{"formula": "Y2Mg2O5", "sg": "P63/mmc, No. 194", "case": "in the Mg2Sc2O5 lattice", "xc": "r²SCAN", "electron effective mass m* [m_e]": 0.57}
{"formula": "FeRb3O4", "sg": "I4/mmm, No. 139", "case": "in the K3FeO4 lattice", "xc": "r²SCAN", "remark": "doubtful: two programs disagree under PBEsol", "magnetization M [μ_B/atom]": 0.62}
{"formula": "TaTi3C3", "sg": "Cmcm, No. 63", "case": "-1.6% (010) biaxial strain", "xc": "mBEEF", "density of electronic states g(E) within roughly 0.4 eV on either side of the Fermi level [states/eV per atom]": 0.331}
{"formula": "CS2", "sg": "Cmce", "case": "at 0.5 GPa", "xc": "DD-r²SCANH", "photon energy at which the absorption coefficient reaches 10 μm⁻¹ [eV]": 5.431, "reflectivity at 589 nm [%]": 11.72, "refractive index at a wavelength of 589 nm": 2.042, "Im(ñ) at 589 nm": 0.000, "refractive index at a wavelength of 193 nm": 2.471, "Im(ñ) at 193 nm": 2.836}
{"formula": "C8H6S2", "sg": "P21/c, No. 14", "xc": "PBE0", "calculated band gap Eg [eV]": 4.10}
{"formula": "Cu3AlTi", "sg": "R-3m, No. 166", "case": "ordering with R-3m symmetry, 37% of pairs unlike", "xc": "PBEsol", "remark": "doubtful: a label or description may not fit the structure that was computed", "relative energy taking the R3m atomic ordering with 57% unlike-species pairs as zero [meV atom⁻¹]": 30.39}
{"formula": "lithium aluminum selenide", "sg": "Cm, No. 8", "xc": "PBEsol", "photon energy at which the absorption coefficient reaches 10 μm⁻¹ [eV]": 3.111, "reflectivity at 589 nm [%]": 21.00, "refractive index at a wavelength of 589 nm": 2.691, "Im(ñ) at 589 nm": 0.047, "refractive index at a wavelength of 193 nm": 2.179, "Im(ñ) at 193 nm": 2.082}
{"formula": "MnBeSe2", "sg": "I-42d, No. 122", "xc": "HSE06", "electron effective mass m* [m_e]": 0.82}
{"formula": "Fe6NiGe6", "sg": "Immm, No. 71", "xc": "PBEsol", "E_f [eV per atom]": -0.14}
{"formula": "K4Na2SbBi", "sg": "P-6m2, No. 187", "xc": "WC", "E_f [eV per atom]": -0.49}
{"formula": "CuTiB", "sg": "P-3m1, No. 164", "xc": "MACE-MPA-0 (machine-learned potential)", "E_f [eV per atom]": -0.46}
{"formula": "FeMo4W5", "sg": "P4/mmm, No. 123", "xc": "SevenNet-l3i5 (machine-learned potential)", "elastic stiffness c44 [GPa]": 59.67, "polycrystalline Poisson's ratio ν (Hill average)": 0.390, "polycrystalline longitudinal sound velocity [km/s]": 4.879, "aggregate shear-wave velocity VS [km/s]": 2.074, "Debye temperature from elastic constants [K]": 280.0}